{"compound": "tetragonal Y2Cu7Al", "space_group": "P-4m2", "method": "r2SCAN", "R at λ = 450 nm [%]": 49, "R at λ = 550 nm [%]": 63, "R at λ = 633 nm [%]": 74, "R at λ = 650 nm [%]": 75}
{"compound": "alpha-YAl3", "method": "r2SCAN", "R at λ = 450 nm [%]": 63, "R at λ = 550 nm [%]": 60, "R at λ = 633 nm [%]": 57, "R at λ = 650 nm [%]": 57}
{"compound": "tetragonal TaGa2Al", "space_group": "I-4m2", "method": "r2SCAN", "R at λ = 450 nm [%]": 56, "R at λ = 550 nm [%]": 51, "R at λ = 633 nm [%]": 53, "R at λ = 650 nm [%]": 53}
{"compound": "tetragonal LaBiS", "space_group": "P4/nmm", "method": "r2SCAN+rVV10", "R at λ = 450 nm [%]": 33, "R at λ = 550 nm [%]": 46, "R at λ = 633 nm [%]": 43, "R at λ = 650 nm [%]": 46}
{"compound": "tetragonal HfTaC2", "space_group": "P4/mmm", "method": "r2SCAN", "R at λ = 450 nm [%]": 31, "R at λ = 550 nm [%]": 26, "R at λ = 633 nm [%]": 30, "R at λ = 650 nm [%]": 34}
{"compound": "tetragonal CaLa3Mg2", "space_group": "P4/mmm", "method": "r2SCAN", "R at λ = 450 nm [%]": 54, "R at λ = 550 nm [%]": 61, "R at λ = 633 nm [%]": 65, "R at λ = 650 nm [%]": 66}
{"compound": "orthorhombic Ni5RuGa6", "space_group": "Cmmm", "method": "r2SCAN", "R at λ = 450 nm [%]": 42, "R at λ = 550 nm [%]": 44, "R at λ = 633 nm [%]": 50, "R at λ = 650 nm [%]": 50}
{"compound": "rhombohedral Sc4Ni2Pd", "space_group": "R-3m", "method": "r2SCAN", "R at λ = 450 nm [%]": 42, "R at λ = 550 nm [%]": 41, "R at λ = 633 nm [%]": 49, "R at λ = 650 nm [%]": 50}
{"compound": "ScCo2RhC", "space_group": "P4/mmm", "method": "r2SCAN", "R at λ = 450 nm [%]": 51, "R at λ = 550 nm [%]": 51, "R at λ = 633 nm [%]": 50, "R at λ = 650 nm [%]": 51}
{"compound": "orthorhombic Au2Al", "space_group": "Pnma", "method": "r2SCAN", "R at λ = 450 nm [%]": 73, "R at λ = 550 nm [%]": 74, "R at λ = 633 nm [%]": 73, "R at λ = 650 nm [%]": 73}
{"compound": "tetragonal YNiBC", "space_group": "P4/nmm", "method": "r2SCAN", "R at λ = 450 nm [%]": 46, "R at λ = 550 nm [%]": 48, "R at λ = 633 nm [%]": 49, "R at λ = 650 nm [%]": 50}
{"compound": "tetragonal ordered Zr0.25Ti0.75Pd3", "space_group": "P4/mmm", "method": "r2SCAN", "R at λ = 450 nm [%]": 57, "R at λ = 550 nm [%]": 68, "R at λ = 633 nm [%]": 66, "R at λ = 650 nm [%]": 65}
{"compound": "tetragonal ZnGaAl5", "space_group": "P4/mmm", "method": "r2SCAN", "R at λ = 450 nm [%]": 86, "R at λ = 550 nm [%]": 84, "R at λ = 633 nm [%]": 81, "R at λ = 650 nm [%]": 81}
{"compound": "monoclinic NaVTe2", "space_group": "C2/m", "method": "r2SCAN+rVV10", "R at λ = 450 nm [%]": 33, "R at λ = 550 nm [%]": 32, "R at λ = 633 nm [%]": 28, "R at λ = 650 nm [%]": 29}
{"compound": "trigonal LiMn3Se2S4", "space_group": "P-3m1", "method": "r2SCAN+rVV10", "R at λ = 450 nm [%]": 36, "R at λ = 550 nm [%]": 40, "R at λ = 633 nm [%]": 40, "R at λ = 650 nm [%]": 40}
{"compound": "monoclinic CuNiSe4", "space_group": "C2/m", "method": "r2SCAN", "R at λ = 450 nm [%]": 62, "R at λ = 550 nm [%]": 70, "R at λ = 633 nm [%]": 71, "R at λ = 650 nm [%]": 71}